Computed values

crystal, symmetry, system, method, remark, result, observed
alpha-lithium aluminate, -, -, MACE-MPA-0 (machine-learned potential), -, wavenumber of the lowest-lying optical phonon at the Brillouin zone centre (negative if imaginary) 247.8 cm^-1, -
Al4 C2 Sn1, R3m, -, PET-MAD-S 1.6 (machine-learned potential), -, wavenumber of the lowest-lying optical phonon at the Brillouin zone centre (negative if imaginary) 17.09 cm^-1, -
ordered Mg0.4Cd0.2Zn0.4O, R3m, -, SevenNet-0+D3(BJ) (machine-learned potential), -, wavenumber of the lowest-lying optical phonon at the Brillouin zone centre (negative if imaginary) 42.04 cm^-1, -
Fe1 Ir3 Sn4, R3, -, PET-OMat-S (machine-learned potential), not the ground state, wavenumber of the lowest-lying optical phonon at the Brillouin zone centre (negative if imaginary) 64.45 cm^-1, -
Ba1 Br1 F1, P4/nmm, in the SrFBr lattice, DFT-PBEsol, -, "wavenumber of the lowest-lying optical phonon at the Brillouin zone centre (negative if imaginary) 79.00 cm^-1; orientationally averaged electronic relative permittivity εr,∞ 3.664; directionally averaged long-wavelength refractive index 1.914; ne − no -0.037", -
Hf2 Mo1 O8 V1, Cmm2, -, MACE-MPA-0 (machine-learned potential), -, wavenumber of the lowest-lying optical phonon at the Brillouin zone centre (negative if imaginary) 80.43 cm^-1, -
O6 Pb1 Sn1 Ti2, P4/mmm, in the PbSnZr2O6 lattice, MACE-MPA-0 (machine-learned potential), -, wavenumber of the lowest-lying optical phonon at the Brillouin zone centre (negative if imaginary) -345.8 cm^-1, -
Br1 Li1 Ni1 O6, P312, in the LiNiO6I lattice, DFT-PBE, -, wavenumber of the lowest-lying optical phonon at the Brillouin zone centre (negative if imaginary) 75.33 cm^-1, -
K1 O6 Sc1 Zr2, Amm2, -, SevenNet-l3i5 (machine-learned potential), -, wavenumber of the lowest-lying optical phonon at the Brillouin zone centre (negative if imaginary) -40.67 cm^-1, -
Fe5 Ni3, C2, -, PET-OMat-S (machine-learned potential), -, wavenumber of the lowest-lying optical phonon at the Brillouin zone centre (negative if imaginary) 81.76 cm^-1, -
Sr2ZrRuO6, P4/mmm, -, SevenNet-l3i5 (machine-learned potential), -, wavenumber of the lowest-lying optical phonon at the Brillouin zone centre (negative if imaginary) -133.4 cm^-1, -
CGeSi14, P-42m, -, GFN1-xTB (tight binding), -, wavenumber of the lowest-lying optical phonon at the Brillouin zone centre (negative if imaginary) 93.67 cm^-1, -
C2 Cu1 Zn7, P4/mmm, -, PET-OMat-S (machine-learned potential), -, wavenumber of the lowest-lying optical phonon at the Brillouin zone centre (negative if imaginary) -85.91 cm^-1, -
fluorite-type cobalt disilicide, -, +2.4% equibiaxial strain in (001), DFT-PBEsol, -, wavenumber of the lowest-lying optical phonon at the Brillouin zone centre (negative if imaginary) 309.6 cm^-1, -
HgCd3S3Se, P3m1, -, DFT-PBE, -, wavenumber of the lowest-lying optical phonon at the Brillouin zone centre (negative if imaginary) 22.68 cm^-1, -
ordered LiTa0.5Nb0.5S3, R3, -, DFT-PBE, -, wavenumber of the lowest-lying optical phonon at the Brillouin zone centre (negative if imaginary) 63.75 cm^-1, -
α-germanium telluride, R3m, -0.8% equibiaxial strain in (10-10), PET-OMAD-S (machine-learned potential), -, wavenumber of the lowest-lying optical phonon at the Brillouin zone centre (negative if imaginary) 61.72 cm^-1, -
R8 Si, R-3, "+2% biaxial strain in the (0001) plane, other dimensions held", SCC-DFTB (tight binding), -, wavenumber of the lowest-lying optical phonon at the Brillouin zone centre (negative if imaginary) 140.3 cm^-1, -
TaNi2, I4/mmm, at 10 GPa, PET-MAD-S 1.6 (machine-learned potential), -, wavenumber of the lowest-lying optical phonon at the Brillouin zone centre (negative if imaginary) 191.3 cm^-1, -
Co3 Pt1 Si4, R3, -, GFN1-xTB (tight binding), -, wavenumber of the lowest-lying optical phonon at the Brillouin zone centre (negative if imaginary) 92.57 cm^-1, -
Au1 Pd2, Immm, +6.75% shear deformation between [100] and [010], DFT-PBE, -, wavenumber of the lowest-lying optical phonon at the Brillouin zone centre (negative if imaginary) 87.78 cm^-1, -
wurtzite boron nitride, -, -, DFT-PBEsol, -, "wavenumber of the lowest-lying optical phonon at the Brillouin zone centre (negative if imaginary) 469.6 cm^-1; orientationally averaged electronic relative permittivity εr,∞ 4.578; directionally averaged long-wavelength refractive index 2.139", "BN (phase not stated): electronic permittivity = 4.5 (optical dielectric constant); BN (zincblende, F-43m): refractive index = 2.1"
galena (lead sulfide), -, -0.5% equibiaxial strain in (001), DFT (LDA), -, wavenumber of the lowest-lying optical phonon at the Brillouin zone centre (negative if imaginary) 57.84 cm^-1, -
Li1 Sb1 Te2, R-3m, -, PET-OMat-S (machine-learned potential), -, wavenumber of the lowest-lying optical phonon at the Brillouin zone centre (negative if imaginary) 36.20 cm^-1, -